{"formula": "Co3InGaO6", "sg": "Cm", "xc": "r²SCAN", "largest on-site spin moment [μ_B]": 2.610}
{"formula": "CaRuO2Te", "sg": "P4/mmm", "xc": "WC", "remark": "doubtful", "largest on-site spin moment [μ_B]": 0.000}
{"formula": "CrNbO4", "sg": "I-4m2", "xc": "PBEsol", "remark": "doubtful: differences from other cells or methods may come from unequal k-meshes, smearings or other settings", "largest on-site spin moment [μ_B]": 2.318}
{"formula": "VPBr", "case": "sheet", "xc": "HSE06", "remark": "doubtful: the run may have ended in a false, metastable or unconverged electronic or spin state", "largest on-site spin moment [μ_B]": 0.966}